- defect chalcopyrite HgAl2Se4 (I-4): r2SCAN meta-GGA ΔE_f -0.8 eV per atom
- TaNbO5 (Cc), holes: HSE06 + SOC thermopower S with 1e+18 carriers/cm³ at room temperature 638 μV K⁻¹, thermopower S with 1e+19 carriers/cm³ at room temperature 440 μV K⁻¹, thermopower S with 1e+20 carriers/cm³ at room temperature 251 μV K⁻¹, thermopower S with 1e+21 carriers/cm³ at room temperature 111 μV K⁻¹
- Ba2GeSi3O10 (P2_1): r2SCAN meta-GGA C46 -0.2 GPa
- BiCrTiO6 (P4_2nm), at 600 K: r²SCAN+U third-order force as a percentage of the second-order force for classical thermal displacements 20, percentage share of four-phonon interactions in the scattering of heat-conducting phonons 8, percentage of κ_lat carried by phonon coherences 15